Computed values

r²SCAN run on W2Mo2Se3STe4, sheet, +1% biaxial strain in its plane (remark: doubtful) finished: electron affinity = 4.48 eV